First-principles data

MFM capacitor of tetragonal (P4mm) PbTiO3 (001) with its Ni-terminated NiAl(001) top and bottom electrodes shorted, 16 cation planes thick, ending in TiO2 below and PbO above, CsCl-type NiAl strained to fit the film, abrupt single-domain model, polarized away from the top interface, planes counted from the interface that the polarization points away from by r2SCAN+rVV10 (remark: not checked against measurements) → polar cation–anion offset (out of plane, cation plane no. 13) 0.27 Å, polar cation–anion offset (out of plane, cation plane no. 14) 0.20 Å, polar cation–anion offset (out of plane, cation plane no. 15) 0.24 Å, polar cation–anion offset (out of plane, cation plane no. 16) 0.13 Å
shorted capacitor of tetragonal (P4mm) BaTiO3 (001) on SrO-ended SrRuO3(001) and under TiN(001), 17 cation planes thick, ending in TiO2, cubic perovskite SrRuO3 and rock-salt TiN strained to fit the film, abrupt single-domain model, polarized away from the top interface, reached by spontaneous reversal from the opposite polarity, planes counted from the interface that the polarization points away from by r2SCAN+rVV10 (remark: not checked against measurements; the top electrode is strained by up to 6.1%) → polar cation–anion offset (out of plane, cation plane no. 13) 0.15 Å, polar cation–anion offset (out of plane, cation plane no. 14) 0.13 Å, polar cation–anion offset (out of plane, cation plane no. 15) 0.14 Å, polar cation–anion offset (out of plane, cation plane no. 16) 0.14 Å, polar cation–anion offset (out of plane, cation plane no. 17) 0.11 Å